First-principles data

Crystal	Space group	System	Method	Remark	Result
TaNbN	#8	-1.5% biaxial strain in the (001) plane	DFT (PBEsol)	doubtful	strain energy per atom 8.922 meV atom⁻¹
PdCu₂Al₃	#123	+1.6% biaxial strain in the (001) plane	MACE-MPA-0 (machine-learned potential)	-	strain energy per atom 2.410 meV atom⁻¹; mean in-plane stress (negative in compression) 1.826 GPa